Calculated properties

Co8Ga in I4/mmm; DFT-r2SCAN; unscreened intraband plasma energy: 5.56 eV; minimum unscreened plasma energy over polarizations: 5.10 eV; lowest plasmon energy: 13.09 eV; −ε′/ε″ (633 nm): 0.55; fraction of incident sunlight absorbed by an opaque specimen: 30 %; visible light transmittance of a 10 nm film: 21 %
Ni6CuGa5 in Cmmm; DFT-r2SCAN; B_0: 177 GPa
Fr2PuBr6 in P-3m1; r²SCAN+rVV10; computed minimum direct band gap: 1.10 eV; computed band-gap energy (incl. SOC): 1.10 eV
B1 LaBi; DFT-HSE06; computed electronic band gap: 0.00 eV; vs experiment: band gap 0 eV (NaCl type, a metal, no gap)
Ca3Rh in P6_3/m; DFT-r2SCAN; B_0: 27 GPa
Ni2PtSn in P4/mmm; DFT-r2SCAN; hyperbolic spectral bandwidth Δ(ħω): 0.00 eV; average interband dielectric loss factor ε″ over the 800–2500 nm band: 53
Fr2TaI6 in I4/mmm; r²SCAN+rVV10; energy above the convex hull: 0.0 meV/atom; theoretical density: 5.95 g/cm^3; spin-orbit-corrected formation energy per atom: -1.099 eV per atom
LaYSe2 in R-3m; r²SCAN+rVV10; imaginary part of the interband dielectric function at 0.5 eV: 23; imaginary part of the interband dielectric function at 0.75 eV: 5.8; imaginary part of the interband dielectric function at 1 eV: 2.7; imaginary part of the interband dielectric function at 1.25 eV: 2.2; imaginary part of the interband dielectric function at 1.5 eV: 1.9; imaginary part of the interband dielectric function at 2 eV: 2.9
La8Ir5Ag in I-4; DFT-r2SCAN; Fermi-level density of states g(E_F) in the presence of SOC: 0.31 per eV per atom
LaPdIn in Pnma; DFT-r2SCAN; average volume per atom: 24.1 A^3/atom
LiPaN2 in I4_1/amd; DFT-r2SCAN; minimum Li–N interatomic distance: 2.26 Å; minimum Pa–N interatomic distance: 2.26 Å
C15H16N4O4 in C222_1; r²SCAN+rVV10; minimum H–O interatomic distance: 0.98 Å; minimum H–N interatomic distance: 1.03 Å; minimum C–H interatomic distance: 1.08 Å; minimum C–O interatomic distance: 1.24 Å; minimum C–N interatomic distance: 1.29 Å; first-neighbor distance r(C–C): 1.38 Å
Na3LiZr3Se8 in R-3m; DFT-r2SCAN; energy above the convex hull: 57 meV/atom; E_coh: 4.31 eV per atom; theoretical density: 4.47 g/cm^3
CsRb2MoCl6 in Pmmn; r²SCAN+U+rVV10; 3p-projected electron count per Cl site in the occupied bands: 5.6; centroid of the occupied Cl 3p PDOS (E_VBM = 0): -2.02 eV
TlCa2ScBr8 in P2/m; r²SCAN+rVV10; computed electronic band gap: 2.23 eV
CsUS3 in Pm-3m; DFT-HSE06; computed electronic band gap: 1.54 eV